Computed values

ωB97M-V//ωB97X-D3(BJ) gives the gas-phase dissociation IrH(CO)⁺ → IrH⁺ + CO (remark: not checked against measurements; includes a large, rough spin-orbit shift) a reaction energy for dissociation at 0 K of 2.82 eV. DFT (r2SCAN) predicts that P at the Σ11 [1-10] symmetric tilt grain boundary with (113) boundary plane in fcc Rh (interstitial, 8.35 solute atoms per nm²) (remark: the solute changed the boundary's structure) has a shortest P–Rh interatomic distance of 2.33 Å, a minimum P-P distance of 2.69 Å, a Bader-analysis charge state of the phosphorus solute (negative = electrons gained) of 0.16 e and an expansion normal to the boundary relative to the clean boundary of 0.80 Å. rev-vdW-DF2//r2SCAN+rVV10 predicts that the reaction AsH3(g) → AsH2* + H* (dissociative adsorption) at the two atoms of one dimer (bare Si and bare Si) on clean Si(001)-(2×1) with one P atom in the nearest equivalent top-layer site not bonded to the reaction site (2.36 nm² cell) (remark: r2SCAN+rVV10 missed its lab check on barriers) has a saddle-point energy relative to the separated reactants of -0.27 eV and a reverse barrier of 2.06 eV. r2SCAN+rVV10 gives one Co atom on free-standing pristine graphene, at 4% biaxial tension (where it lands) a Co Bader charge of 0.66 e and a minimum Co–C distance of 2.09 Å. r2SCAN+rVV10 predicts that the reaction C3H9OSi* + H* → C3H10OSi at a full inhibitor layer of (dimethylamino)trimethylsilane (bound by SiMe3(NMe2) + H* → SiC3H9* + C2H7N; 0.7 per nm²) on model SiOCH: methylated a-SiO<sub>2</sub>, 2.8 Si-CH<sub>3</sub> nm⁻², 1.4 OH nm⁻² (1.45 nm² cell) (remark: this method missed its lab check on layers' densities and losses; from a constrained structure, not a true saddle; one patch of a glass that a learned potential made; the products lie above the transition state; the saddle may be that of another motion; the slab may have a lower form) has an activation barrier of 5.67 eV. scalar-relativistic r2SCAN predicts that an isolated pair of neutral Ne and In atoms (lowest electronic state found) has a relative energy E<sub>rel</sub> of the second-lowest vs. the lowest electronic configuration found at 2.6 Å of 0.49 eV, a relative energy E<sub>rel</sub> of the second-lowest vs. the lowest electronic configuration found at 2.8 Å of 0.33 eV and a relative energy E<sub>rel</sub> of the second-lowest vs. the lowest electronic configuration found at 3 Å of 0.22 eV. r2SCAN+rVV10//rev-vdW-DF2 predicts that cyclo[C(CHCH<sub>2</sub>)CHCHCHCH] on Si-terminated IrSi(011) (axes b < a < c) (remark: the same calculation in rev-vdW-DF2 missed its lab check) has a formation energy (reference species: CH<sub>4</sub>(g), H<sub>2</sub>(g)) of 7.41 eV. r2SCAN+rVV10 predicts that the etch step *IrF3 + *F → IrF4(g) (the Ir is an adatom, and takes F from the terrace) on Ir(111) with a terrace F density of 1.0 per nm² (1.02 nm² cell) (remark: not checked against measurements; a higher saddle may lie on the way; the open-shell product is less sure) has an effective activation energy E<sub>a</sub>,eff (largest uphill climb from any state to a later one, desorption included) of 3.26 eV. RPBE//r2SCAN+rVV10 gives the reaction Cl* + H* → HCl(g) (recombinative desorption) at the two atoms of one dimer (Si-Cl and Si-H) on otherwise clean Si(001)-2×1 with its in-plane lattice constant strained by −3.0% (2.22 nm² cell) (remark: not checked against measurements) a reaction energy ΔE<sub>r</sub> to the isolated products of 2.22 eV. ωB97M-V//r2SCAN+rVV10 gives ethylenediamine adsorbed on hydroxylated α-Al2O3(0001), with 15.3 bridging OH per nm² (coverage 0.73 per nm², intact) (remark: not checked against measurements) an E<sub>ads</sub> (negative for stable adsorption) of -0.87 eV. PBE0-D3(BJ)/SMD//B3LYP-D4 predicts that the aqueous cleavage of the Si-N bond of Si(NH2)3-NHSi(NH2)3 (a cluster model of silicon nitride) by F⁻ (3 further explicit waters, etchant at 1 mol/L, associative path) (remark: this method missed its lab check; ωB97M-V's Si-N barriers are far below those from measured etch rates) has a Gibbs free energy barrier at 25 °C (largest rise from the reactants or any preceding minimum) of 71.7 kJ/mol and a per-bond log10 TST rate (rate in s⁻¹) for 1 M etchant at T = 25 °C of 0.2. DFT (r2SCAN) predicts that an O atom (bonded to 2 In, 1 Ga and 1 Zn; to 2 In and 1 Ga without the defect; 3.92 Å from the defect) at interstitial H (charge -1; as a hydroxyl; nearest metals Zn at 2.3 Å, Zn at 2.6 Å, Zn at 2.6 Å, In at 2.7 Å and Zn at 2.9 Å) in melt-quenched amorphous InGaZnO<sub>4</sub> (quench rate 3 K/ps) (remark: such values missed their lab check; a learned potential made the glass; metals trap two of the electrons, and in HSE06 such forms are almost never as stable as charge +1; includes a lasting rearrangement of the glass) has a ¹⁷O QCC (C_Q) of 2.91 MHz and an asymmetry η<sub>Q</sub> of the quadrupole coupling tensor of 0.18.